Calculated properties

Formula & System & Method & Remark & Result \\
\hline
amorphous HfO2 surface carrying 6.7 × 10¹⁴ OH/cm² & band of the O-H stretch of hydrogen-bonded OH bonded to two Hf (one mode per cell) at the reacting site before the step O-H* + SiMe3(NMe2) → O-SiMe3* + HNMe2, supercell cross-section 1.2 nm² & DFT-PBEsol & such values missed their lab check in r2SCAN+rVV10; one small patch, and a learned potential made the glass & vibrational frequency in the harmonic approximation 3332 cm⁻¹ \\
clean, 2×1-reconstructed (001) face of silicon & band of the antisymmetric Si-C stretch of C bonded to four Si (the higher in wavenumber of 2 such; one mode per cell) at the reacting site after the step Si2H6(g) → Si2H5* + H* (at the two atoms of one dimer (bare Si and bare C)), supercell cross-section 2.4 nm² & r²SCAN+rVV10 & the product may have lower forms; less sure, as it couples to atoms that were held & vibrational frequency in the harmonic approximation 636 cm⁻¹ \\
hydroxylated (101) face of α-cristobalite SiO2 with 4.9 OH nm⁻² present as single silanols & band of the skeletal bend at CH bonded to two C and Hf (mixed with the bend of CH bonded to two C and Hf; skeletal bend at Hf bonded to six C and two O; the highest in wavenumber of 3 such; one mode per cell) at the reacting site after the step O-H* + Hf(MeCp)2Me(OMe) → O-Hf(MeCp)Me(OMe)* + MeCpH, supercell cross-section 1.6 nm² & DFT-PBEsol & such values missed their lab check in r2SCAN+rVV10; the product may have lower forms & vibrational frequency in the harmonic approximation 840 cm⁻¹ \\
β-Si3N4(0001) with 6.0 NH2 and 6.0 NH per nm² & band of the rock of NH2 bonded to Si (mixed with the motion of the slab's own bonds; 7 modes per cell) at the reacting site before the step N-H* + MoCl5 → N-MoCl4* + HCl, 1.5 nm² cell & rev-vdW-DF2 & such values missed their lab check in r2SCAN+rVV10 & harmonic freq. (intensity-weighted avg.) 863 cm⁻¹ \\